Calculated properties

Ag2Br8OsRb (space group P-1, #2) by r2SCAN+rVV10 => average Bader volume per Rb atom 28.8 Å^3, average Bader volume per Ag atom 20.5 Å^3, average Bader volume per Os atom 15.1 Å^3, average Bader volume per Br atom 32.9 Å^3
AuBaBiSr (space group F-43m, #216) by r2SCAN+rVV10 => average Bader volume per Ba atom 27.6 Å^3, average Bader volume per Sr atom 21.2 Å^3, average Bader volume per Au atom 37.5 Å^3, average Bader volume per Bi atom 46.8 Å^3